First-principles data

When Zr₂CN in R3̄m, rhombohedral is calculated with r²SCAN, the formation energy per atom is -1.5 eV atom⁻¹.